With PET-OMat-S (machine-learned potential), we obtain for a Sn-for-Al substitution (site 3 of 7) in ordered Ga₀.₁₂₅Al₀.₈₇₅Sb [P3m1] (substitution level 1/21) an energy of substitution of 0.71 eV.

With PBEsol, we obtain for the (010) surface plane of BGa₄NP₄ [Cm] (thickness t = 7.2 Å) a theoretical minimum direct energy gap of 1.057 eV.

With HSE06, we obtain for a Mn-for-Al substitution (next to 6 Al and 6 Ti) in r-Al₂Ti (12.5% Mn doping) a N(E) within ~0.4 eV of E_F of 0.390 states/eV per atom, a spin polarization near the Fermi level of -10.75 %, a cell spin magnetic moment of 2.455 μB and a largest atomic spin magnetic moment of 3.846 μB.

With r2SCAN, we obtain for a W-for-Y substitution in yttrium hexaboride [Pm3̄m] (substitution level 1/4) a lattice parameter a of 4.092 Å, an avg. dopant–NN distance (24 neighbors) of 3.029 Å and a relative change in volume per atom of 0.154 %.

With r2SCAN+rVV10, we obtain for orthorhombic copper germanate [Pmma] (remark: not the ground state) a largest atomic spin magnetic moment of 0.713 μB.

With mTASK, we obtain for a neutral Ni vacancy (site 2 of 2) in Ni6InSn [P-6m2] (24-atom cell) a N(E) within ~0.4 eV of E_F of 0.919 states/eV per atom.

With HSE06, we obtain for the (010) surface of CuInS2 [Pna21] (7.7 Å film) a surface energy σ of 0.43 J m⁻².

Calculations on neutral interstitial Se in Ba₂Se₃ [Cmc2₁] (supercell size: 30 atoms) with TASK yield a theoretical widest band gap in the vicinity of the Fermi level of 2.012 eV and a theoretical HOMO-LUMO gap of 2.012 eV.

Calculations on a B-for-P substitution in CoNb₄P [P4/mcc] (substitution level 1/4) with PET-MAD-S 1.6 (machine-learned potential) yield an energy of substitution of 1.08 eV.

With LDA, we obtain for Pb₃S₄Sn [R3̄m] (remark: doubtful: the gap is so narrow that the bands may be crossed or inverted) a theoretical minimum direct energy gap of 0.018 eV.

Calculations on Au₈Ca₃Si₃ [P1̄] with r2SCAN yield a N(E) within ~0.4 eV of E_F of 0.342 states/eV per atom.

Calculations on AgCuO2 [P63/mmc] with HISS yield a N(E) within ~0.4 eV of E_F of 0.001 states/eV per atom and a largest atomic spin magnetic moment of 1.121 μB.